Simulation summary

adsorbate-free anatase TiO2(101), top Ti atom (originally bonded to 5 O), 1.55 nm² surface cell
functional: r2SCAN+rVV10
Bader charge on Ti: 2.29 e
shortest bond length between the Ti atom and the surface: 1.77 Å